DFT results

Al6P5As in P3m1, No. 156 by PBE+D3 => hole effective mass m_h* harmonically averaged over directions 0.386 mₑ
HfSe2, freestanding sheet by LAK => hole effective mass m_h* harmonically averaged over directions 0.220 mₑ
BaCaF4 in P4/mmm, No. 123, biaxially strained by +1% in the (001) plane by PBE (remark: doubtful) => hole effective mass m_h* harmonically averaged over directions 2.762 mₑ
LiAuClI in Pmm2, No. 25 by r2SCAN+D4 (remark: doubtful) => hole effective mass m_h* harmonically averaged over directions 0.519 mₑ
PbSrHf2O6 in Pmm2, No. 25, under +1.5% shear between [010] and [100] by PBE (remark: doubtful) => hole effective mass m_h* harmonically averaged over directions 1.784 mₑ
ScAlGa2N4 in R3m, No. 160 by PBE => hole effective mass m_h* harmonically averaged over directions 0.685 mₑ
MoWS4 in P-6m2, +1.6% biaxial strain in the (0001) plane, other dimensions held by rev-vdW-DF2 => hole effective mass m_h* harmonically averaged over directions 0.689 mₑ, total energy per atom referenced to zero strain 7.589 meV per atom, mean biaxial stress (tension positive) 4.327 GPa
alpha-AlH3, -2% [0001] uniaxial strain by PBEsol (remark: doubtful) => hole effective mass m_h* harmonically averaged over directions 1.493 mₑ
pyrite-type PtP2 in Pa-3, -1.5% biaxial strain in the (001) plane by r²SCAN => hole effective mass m_h* harmonically averaged over directions 0.232 mₑ, total energy per atom referenced to zero strain 11.22 meV per atom, mean biaxial stress (tension positive) -7.802 GPa
TiSiN2O in Cm, No. 8 by PBE => hole effective mass m_h* harmonically averaged over directions 1.400 mₑ
Te2MoO9 in P-3m1, No. 164, at 3 GPa by PBEsol (remark: doubtful) => hole effective mass m_h* harmonically averaged over directions 1.255 mₑ
W4S7Se in P3m1, -2% uniaxial strain along [11-20] by r²SCAN => hole effective mass m_h* harmonically averaged over directions 0.906 mₑ
Cd3Hg3Be5ZnS12 in P31m, -3% biaxial strain in the (0001) plane by PBE => hole effective mass m_h* harmonically averaged over directions 0.354 mₑ, total energy per atom referenced to zero strain 12.68 meV per atom, mean biaxial stress (tension positive) -3.323 GPa
HfZr3O8 in P-4m2, No. 115, biaxially strained by -2.4% in the (001) plane by PBEsol+SOC => hole effective mass m_h* harmonically averaged over directions 1.129 mₑ
Mg3ZnO4 in Pmmm, No. 47, under +3.38% shear between [001] and [100] by PBE => hole effective mass m_h* harmonically averaged over directions 1.566 mₑ, total energy per atom referenced to zero strain 2.385 meV per atom, shearing stress 2.327 GPa
SrPbTiSnO6 in P4/nmm, No. 129 by PBE (remark: doubtful) => hole effective mass m_h* harmonically averaged over directions 1.329 mₑ
Pb4S2SeTe in Pm, No. 6, +2.25% (100) biaxial strain, out-of-plane dimension fixed by rev-vdW-DF2 => hole effective mass m_h* harmonically averaged over directions 0.414 mₑ, total energy per atom referenced to zero strain 7.529 meV per atom, mean biaxial stress (tension positive) 1.729 GPa
2H-AlP by PBEsol => hole effective mass m_h* harmonically averaged over directions 0.446 mₑ, polycrystalline shear modulus in the Voigt-Reuss-Hill approximation 44.30 GPa, E_Hill 113.6 GPa, C11 152.1 GPa, C12 60.94 GPa
CSi2O6 in C2, No. 5 by PBEsol => hole effective mass m_h* harmonically averaged over directions 2.663 mₑ
SrMg2As2 in P-3m1, No. 164 by PBE => hole effective mass m_h* harmonically averaged over directions 0.247 mₑ
Bi2VAsO8 in I-4 by PBEsol => hole effective mass m_h* harmonically averaged over directions 1.190 mₑ
HfZr2O6 in C2, No. 5 by PBE (remark: doubtful) => hole effective mass m_h* harmonically averaged over directions 2.158 mₑ
γ-Si3N4, biaxially strained by -1.5% in the (001) plane by r2SCAN+D3(BJ) (remark: doubtful) => hole effective mass m_h* harmonically averaged over directions 0.762 mₑ
ZnAl2O4 spinel in Fd-3m by PBEsol (remark: doubtful) => hole effective mass m_h* harmonically averaged over directions 0.884 mₑ